Simulation summary

Formula; Symmetry; System; Functional; Remark; Result
a-HfO2-coated WSe2 monolayer; -; "O atom (bonded to 3 Hf at 2.03 to 2.24 Å; 2.1 Å from the defect's centre; 1.3 Å into the amorphous HfO2 from the interface) at an O vacancy (charge 0; 1.5 Å into the amorphous HfO2 from the interface) in a stack"; r²SCAN ΔSCF on HSE06+D3(BJ) geometries; "atoms' shifts narrowly missed their lab check; one small model of the interface"; O 1s binding energy shift relative to the average inside the defect-free amorphous HfO2 -0.68 eV
amorphous InZnO_x (In/Zn = 1/2); -; "O atom (neighbours In at 2.19 Å (which has 6 O), In at 2.19 Å (6 O), In at 2.26 Å (6 O), In at 2.39 Å (6 O); 2.49 Å from the defect) at interstitial H (charge -1; as H on metal; nearest metals Zn at 1.6 Å, In at 1.9 Å, Zn at 2.1 Å, Zn at 2.6 Å and Zn at 3.2 Å)"; r²SCAN ΔSCF; "not checked against measurements; a learned potential made the glass; usually not the lowest form at this charge; without the cell's charged background, about 0.2 eV higher per unit of positive charge"; O 1s core-level shift (CLS) from the mean O binding energy in the pristine film -0.85 eV
hydroxylated m-HfO2(-111) with terminal and bridging OH coverages of 2.3 and 2.3 nm⁻²; -; "O atom (in AlClHO; bonded to H and Al, and to Hf of the surface) of the adsorbed product of the step O-AlMeCl* + H2O → O-AlCl(OH)* + CH4 (earlier: AlMe2Cl monomer binds at O-H and loses Me as CH4), coverage 0.76 × 10¹⁴ cm⁻²"; HSE06 ΔSCF on r²SCAN+rVV10 geometries; "not checked against measurements; the product may have lower forms"; ΔEB(O 1s) relative to O bound to 2 H in H2O(g) -2.30 eV
(001)Ge/GeO2 structure; -; "O atom (bonded to 2 Ge at 1.69 to 1.88 Å with an angle of 122°; 1.9 Å from the defect's centre; 5.3 Å into the amorphous GeO2 from the interface) at a Ge dangling bond (backed by three O) (charge -1; 3.4 Å into the amorphous GeO2 from the interface) in a stack"; HSE06 ΔSCF; "atoms' shifts narrowly missed their lab check; one small model of the interface"; ΔEB(O 1s) relative to the same atom in the defect-free system -2.00 eV
amorphous InGaO_x (In/Ga = 1/5); -; "O atom (neighbours Ga at 1.83 Å (which has 3 O), Ga at 1.90 Å (4 O), In at 2.15 Å (5 O); 3.0 Å from the defect) at an O vacancy holding one H (charge +1; as H on metal; the missing O was bonded to 3 Ga; nearest metals Ga at 1.9 Å, Ga at 2.2 Å, Ga at 2.5 Å, Ga at 3.4 Å and Ga at 3.4 Å)"; LAK ΔSCF on r²SCAN geometries; "not checked against measurements; a learned potential made the glass; includes a lasting rearrangement of the glass; without the cell's charged background, about 0.2 eV higher per unit of positive charge"; O 1s core-level shift (CLS) from the mean O binding energy in the pristine film -0.23 eV
a-HfO2-coated a-SiO2; -; "added O atom (bonded to 1 Si at 1.62 Å and 1 Hf at 1.97 Å with an angle of 149°; 0.7 Å into the amorphous SiO2 from the interface) at interstitial O (charge 0; 0.7 Å into the amorphous SiO2 from the interface) in a stack"; r²SCAN ΔSCF on HSE06 geometries; "atoms' shifts narrowly missed their lab check; one small model of the interface; includes a wider rearrangement of the stack; atoms move off their sites; includes this model's interface dipole"; O 1s binding energy shift relative to the average inside the defect-free amorphous HfO2 0.62 eV
a-Al2O3-coated a-In3GaZn2O8; -; "O atom (bonded to 1 Zn at 1.96 Å, 2 In at 2.10 to 2.16 Å and 1 Ga at 2.14 Å; 5.0 Å from the defect's centre; 6.8 Å into the amorphous In3GaZn2O8 from the interface) at an O vacancy (charge +2; 6.8 Å into the amorphous In3GaZn2O8 from the interface) in a stack"; r²SCAN ΔSCF on HSE06 geometries; "atoms' shifts narrowly missed their lab check; one small model of the interface; includes a wider rearrangement of the stack; an unsure alignment"; ΔEB(O 1s) relative to the same atom in the defect-free system 1.15 eV
A-lanthanum oxide; -; complex of the O self-interstitial and Hf replacing La (O_i–Hf_La), charge -1, atom: O with 1 Hf at 1.95 Å, 1 O at 2.42 Å and 3 La at 2.52 to 2.53 Å, part of the defect; HSE06 ΔSCF on r²SCAN geometries; such values missed their lab check; O 1s core-level binding energy shift relative to the average over O sites in the perfect crystal -0.46 eV
a-Al2O3-coated MoS2 monolayer; -; "O atom (bonded to 3 Al at 1.81 to 1.92 Å; 2.6 Å from the defect's centre; 3.2 Å into the amorphous Al2O3 from the interface) at an O dangling bond (backed by two Al) with F in place of the O (charge 0; 2.0 Å into the amorphous Al2O3 from the interface) in a stack"; PBEsol ΔSCF on HSE06+D3(BJ) geometries; "atoms' shifts narrowly missed their lab check; one small model of the interface"; "O 1s binding energy shift relative to the average inside the defect-free amorphous Al2O3 -0.84 eV; ΔE_init(O 1s) relative to the mean binding energy inside defect-free a-Al2O3 -0.84 eV; O 1s binding energy shift arising from final-state effects, relative to the average line inside the amorphous Al2O3 in the absence of the defect 0.00 eV"
amorphous Ga-Zn oxide (Ga:Zn = 1:1); -; "O atom (neighbours Ga at 1.81 Å (which has 4 O), Ga at 1.81 Å (4 O), Zn at 2.07 Å (4 O); 3.29 Å from the defect) at an O vacancy (charge +2; the missing O was bonded to 2 Ga and 1 Zn; nearest metals Ga at 1.6 Å, Ga at 2.0 Å, Zn at 2.0 Å, Zn at 3.0 Å and Zn at 3.4 Å)"; HSE06 ΔSCF on r²SCAN geometries; "not checked against measurements; a learned potential made the glass; includes a lasting rearrangement of the glass; without the cell's charged background, about 0.2 eV higher per unit of positive charge"; O 1s core-level shift (CLS) from the mean O binding energy in the pristine film -0.25 eV
amorphous In-Zn oxide (In:Zn = 2:1); -; "O atom (of a hydroxyl; neighbours Zn at 2.00 Å (which has 4 O), Zn at 2.08 Å (5 O), In at 2.30 Å (6 O); H at 0.976 Å; 0.98 Å from the defect) at interstitial H (charge -1; as a hydroxyl; nearest metals Zn at 2.4 Å, Zn at 2.5 Å, In at 2.7 Å, In at 2.8 Å and In at 3.0 Å)"; r²SCAN ΔSCF; "a learned potential made the glass; metals trap two of the electrons, and in HSE06 such forms are almost never as stable as charge +1; includes a lasting rearrangement of the glass; without the cell's charged background, about 0.2 eV higher per unit of positive charge"; O 1s core-level shift (CLS) from the mean O binding energy in the pristine film 1.18 eV
amorphous In-Ga-Zn oxide (In:Ga:Zn = 3:1:2); -; "O atom (of a hydroxyl; neighbours Zn at 1.88 Å (which has 4 O), Zn at 1.97 Å (5 O); H at 0.972 Å; 0.97 Å from the defect) at interstitial H (charge +1; as a hydroxyl; nearest metals Zn at 2.3 Å, Zn at 2.5 Å, Zn at 2.8 Å, Ga at 3.1 Å and Zn at 3.1 Å)"; HSE06 ΔSCF on r²SCAN geometries; "a learned potential made the glass; without the cell's charged background, about 0.2 eV higher per unit of positive charge"; O 1s core-level shift (CLS) from the mean O binding energy in the pristine film 1.38 eV
SiO2(101) (α-cristobalite, single SiOH: 4.9 nm⁻²); -; "O atom (in C4H10GaO3; bonded to C and O) of the adsorbed product of the step O-GaEt2* + O3 → O-GaEt(CH2CH2-OOOH)* (earlier: GaEt3 binds at O-H and loses Et as C2H6), coverage 0.61 × 10¹⁴ cm⁻²"; r²SCAN ΔSCF on r²SCAN+rVV10 geometries; "not checked against measurements; the product may have lower forms; less sure, as electrons probably drifted into a level that the hole pulls down"; "O 1s BE shift (reference: O attached to O in O3 vapor) -2.96 eV; O 1s binding-energy shift due to final-state effects (relative to O bonded to O in O3 gas) -1.70 eV"
HfO2/SiO2 on Si(001); -; "O atom (bonded to 2 Si at 1.64 to 1.65 Å with an angle of 144°; 3.6 Å from the defect's centre; 2.4 Å into the amorphous SiO2 from the Si/SiO2 interface at the channel's lower face) at an O vacancy (charge 0; 0.2 Å into the Si from the Si/SiO2 interface at the channel's lower face) in a stack"; HSE06 ΔSCF; "atoms' shifts narrowly missed their lab check; one small model of the interface"; O 1s core-level shift relative to the mean binding energy inside the defect-free amorphous SiO2 on the channel's upper face 0.12 eV
SiO2 on 3C-SiC(001); -; "O atom (bonded to 2 Si at 1.62 Å with an angle of 139°; 5.5 Å into the amorphous SiO2 from the interface) in a stack"; HSE06 ΔSCF; "atoms' shifts narrowly missed their lab check; one small model of the interface"; oxygen 1s binding energy minus its average over the interior of the amorphous SiO2 layer -0.12 eV
a-SiO2-coated a-InGaZnO4; -; "O atom (bonded to 1 H at 0.99 Å and 2 In at 2.08 to 2.14 Å; bonded to the added H; 1.0 Å into the amorphous InGaZnO4 from the interface) at a Ga vacancy with added 2 H (charge -1; 2.4 Å into the amorphous InGaZnO4 from the interface) in a stack"; r²SCAN ΔSCF on HSE06 geometries; "atoms' shifts narrowly missed their lab check; one small model of the interface; includes a wider rearrangement of the stack; atoms move off their sites"; O 1s binding energy shift relative to the average inside the defect-free amorphous InGaZnO4 0.67 eV
a-In–Ga–Zn–O with cation ratio In:Ga:Zn = 2:1:3; -; "O atom (neighbours Zn at 1.94 Å (which has 5 O), Zn at 2.01 Å (4 O), In at 2.21 Å (6 O), In at 2.21 Å (5 O); 3.73 Å from the defect) at an O vacancy (charge 0; the missing O was bonded to 1 Ga and 3 Zn; nearest metals Ga at 1.6 Å, Zn at 1.7 Å, Zn at 1.9 Å, Zn at 2.4 Å and Zn at 3.4 Å)"; LAK ΔSCF on r²SCAN geometries; "not checked against measurements; a learned potential made the glass"; O 1s core-level shift (CLS) from the mean O binding energy in the pristine film -0.18 eV
hydroxyl-covered anatase TiO2(001) with a terminal OH density of 4.7 × 10¹⁴ cm⁻²; -; "O atom (in C4H9O; bonded to C, and to Ti of the surface; accepting an H bond from O) of the adsorbed product of the step OH* + tBuOH → OtBu* + H2O, coverage 0.78 × 10¹⁴ cm⁻²"; r²SCAN ΔSCF on r²SCAN+rVV10 geometries; "not checked against measurements; the real surface's full reconstruction is left out; the product may have lower forms"; "core-level O 1s binding-energy shift (relative to O bonded to H and C in gaseous tBuOH) -1.73 eV; initial-state part of the O 1s shift (relative to O bonded to H and C in gaseous tBuOH) 1.24 eV; final-state (screening) part of the O 1s shift (relative to O bonded to H and C in gaseous tBuOH) -2.97 eV"
ZrSiO4; I41/amd; vacancy of Si next to interstitial H, charge -3, atom: O with 1 H at 0.98 Å and 2 Zr at 2.05 to 2.18 Å, 1.0 Å from the defect; r²SCAN ΔSCF; such values missed their lab check; "ΔBE(O 1s) vs. defect-free bulk -1.06 eV; initial-state contribution to the O 1s core-level shift relative to the perfect crystal -1.13 eV; core-hole screening component of the oxygen 1s XPS chemical shift vs. the defect-free crystal 0.07 eV"
Si3N4 capped with SiO2; -; "O atom (bonded to 2 Si at 1.61 to 1.67 Å with an angle of 126°; 2.4 Å from the defect's centre; 0.8 Å into the amorphous Si3N4 from the interface) at a Si dangling bond (backed by two N and one O) with added Br (charge 0; 0.2 Å into the amorphous SiO2 from the interface) in a stack"; r²SCAN ΔSCF on HSE06 geometries; "atoms' shifts narrowly missed their lab check; one small model of the interface"; ΔEB(O 1s) relative to the same atom in the defect-free system 0.29 eV
baddeleyite (zirconia); -; Li replacing Zr (Li_Zr), charge -1, atom: O with 1 O at 1.49 Å, 1 Li at 2.08 Å and 1 Zr at 2.17 Å, 2.1 Å from the defect; HSE06 ΔSCF on r²SCAN geometries; such values missed their lab check; "O 1s XPS chemical shift vs. the equivalent site in the defect-free crystal 1.74 eV; O 1s core-level binding energy shift relative to the average over O sites in the perfect crystal 1.49 eV"
a-In–Ga–Zn–O with cation ratio In:Ga:Zn = 1:2:1; -; O atom (neighbours Ga at 1.94 Å (which has 5 O), Zn at 2.09 Å (4 O), In at 2.23 Å (6 O), In at 2.38 Å (6 O)), quenched, defect-free, sample ID 7; LAK ΔSCF on r²SCAN geometries; "not checked against measurements; a learned potential made the glass"; O 1s core-level shift (CLS) from the mean O binding energy in the pristine film -0.73 eV
Si(100)-(2×1), with one OH and one H on each dimer, and every OH on the same side of the row; -; "O atom (in a molecule with no bond to the surface; bonded to H and O; accepting an H bond from O, donating an H bond to O; one of 2 alike) of intact adsorbed H2O2, coverage 0.85 per nm²"; PBEsol ΔSCF on r²SCAN+rVV10 geometries; "not checked against measurements; the surface is metastable, as it has a lower form; at best metastable, as a reacted form is lower; less sure, as electrons probably drifted into a level that the hole pulls down; a charge-transfer final state, so the main line may lie higher"; O 1s core-level shift with respect to O bound to H and another O in gaseous H2O2 -3.49 eV
overlayer of Al2O3 on (001)-oriented In0.5Ga0.5As terminated by cations; -; "O atom (bonded to 1 Al at 1.80 Å, 1 Ga at 2.00 Å and 1 In at 2.14 Å; 5.0 Å from the defect's centre; 0.1 Å into the amorphous Al2O3 from the interface) at an O vacancy (charge 0; at the interface) in a stack"; PBEsol ΔSCF on HSE06 geometries; "atoms' shifts narrowly missed their lab check; one small model of the interface; the alloy is an ordered stand-in; includes a wider rearrangement of the stack; its carriers may lie in a trap of the stack's own; atoms move off their sites"; "ΔEB(O 1s) relative to the same atom in the defect-free system 0.85 eV; O 1s binding-energy shift excluding final-state screening, vs. the same atom with no defect 1.01 eV; core-hole screening contribution to the O 1s shift with respect to the same atom in the absence of the defect -0.16 eV"